1. Ta(110) bearing 3.3 terrace Cl per nm², etch step *TaOCl + *Cl → TaOCl2(g) (the Ta is an adatom, and takes Cl from the terrace), 1.23 nm² surface cell: r²SCAN+rVV10 Bader charge of the reacting Cl atom at the transition state -0.71 e